We ran DFT-r2SCAN on Mo2ZnCuO8 in P1 and found that its m*h (∥ [01−1]) is 3.2 m_e.

When OsLi2KBr8 in P-1 is calculated with r2SCAN+rVV10, the effective mass of holes at 14° to the b-axis is 1.4 m_e, the hole effective mass at 14° from the normal to the bc plane is 8.6 m_e and the hole effective mass at 5° from the c* axis is 17 m_e.

When Cd2Cu2Sr3P4 in P-3m1 is calculated with DFT-r2SCAN, the mh* (ab plane) is 0.22 m_e and the m*h,∥c is 7.3 m_e.

When CoCs2I5 in I4mm is calculated with r2SCAN+U+rVV10, the mh* (ab plane) is 0.58 m_e and the m*h,∥c is 1.0 m_e.

When Rb2WBr6 in C2/m is calculated with r2SCAN+U+rVV10, the hole effective mass along b is 2.1 m_e, the hole band mass in a direction inclined at 2° to [001] is 3.0 m_e and the hole effective mass at 2° from the normal to the bc plane is 11 m_e.

When CoLi4F7 in Imm2 is calculated with r2SCAN+U, the m*h,∥c is 18 m_e, the hole effective mass along b is 37 m_e and the a-axis hole mass mh,a is 37 m_e.

We ran r2SCAN+U on MgV2O10P2 in P1 and found that its hole effective mass along b is 2.4 m_e and its hole effective mass at 11° from the normal to the bc plane is 38 m_e.

When Cs4OAt2 in I4/mmm is calculated with r2SCAN+rVV10, the mh* (ab plane) is 0.82 m_e.